Computed values

According to ωB97M-V//ωB97X-D3(BJ), the gas-phase reaction e + POF → PF + O⁺ + 2e (remark: not checked against measurements; unsure, as CCSD(T) disagrees) has a thermochemical threshold energy at 0 K of 20.94 eV.
According to r2SCAN-D4//ωB97X-D3(BJ), the dipolar dissociation (DD) channel e⁻ + Zr(SH)$_2$ → [SH]⁻ + [Zr(SH)]⁺ + e⁻ (gas phase) (remark: not checked against measurements; a ground state's spin is unsure) has a thermochemical threshold energy at 0 K of 8.28 eV.
At the PBE0-D3(BJ)//ωB97X-D3(BJ) level, the gas-phase ion-pair formation e⁻ + GeF(NH2)2 → GeF(NH2)⁺ + NH2⁻ + e⁻ (remark: not checked against measurements) shows a thermochemical threshold energy at 0 K of 10.44 eV.
According to r2SCAN-D4//ωB97X-D3(BJ), the dissociation of an isolated CH$_3$Cl molecule into CH$_2$Cl and H⁻ upon capture of a free electron (remark: not checked against measurements) has a thermochemical threshold energy at 0 K of 3.29 eV.
According to ωB97M-V//ωB97X-D3(BJ), the gas-phase ion-pair formation e⁻ + WFCl → WCl⁺ + F⁻ + e⁻ (remark: not checked against measurements; a ground state's spin is unsure) has a thermochemical threshold energy at 0 K of 10.81 eV.
At the ωB97M-V//ωB97X-D3(BJ) level, the gas-phase dissociative electron attachment e⁻ + SiF2I2 → SiFI2 + F⁻ (remark: not checked against measurements) shows a thermochemical threshold energy at 0 K of 3.14 eV.
At the r2SCAN-D4//ωB97X-D3(BJ) level, the ionizing electron–FeBr(CO)$_3$ collision in the gas phase that yields the FeBr(CO)$_2$ cation, a neutral CO fragment and 2 free electrons (remark: not checked against measurements; a ground state's spin is unsure) shows a thermochemical threshold energy at 0 K of 9.54 eV.
At the B2GP-PLYP-D3(BJ)//ωB97X-D3(BJ) level, the gas-phase dissociative ionization e⁻ + SiCl3(dmae) → SiCl2(dmae) + Cl⁺ + 2 e⁻ (dmae: 2-dimethylaminoethoxo) (remark: not checked against measurements) shows a thermochemical threshold energy at 0 K of 17.36 eV.
At the r2SCAN-D4//ωB97X-D3(BJ) level, the gas-phase dissociative ionization e⁻ + Mo(NH2)2 → Mo(NH2) + NH2⁺ + 2 e⁻ (remark: not checked against measurements; a structure keeps a stray imaginary mode) shows a thermochemical threshold energy at 0 K of 14.56 eV.
At the ωB97M-V//ωB97X-D3(BJ) level, the gas-phase ion-pair formation e⁻ + SiMe(OMe)2 → Si(OMe)2⁺ + CH3⁻ + e⁻ (remark: not checked against measurements) shows a thermochemical threshold energy at 0 K of 10.10 eV.
According to B2GP-PLYP-D3(BJ)//ωB97X-D3(BJ), the gas-phase ion-pair formation e⁻ + ZnHEt → ZnH⁻ + C2H5⁺ + e⁻ (remark: not checked against measurements) has a thermochemical threshold energy at 0 K of 10.18 eV.
At the CCSD(T)//ωB97X-D3(BJ) level, the gas-phase dissociative electron attachment e⁻ + GaMe(iPr) → GaMe + iPr⁻ (remark: not checked against measurements) shows a thermochemical threshold energy at 0 K of 1.26 eV.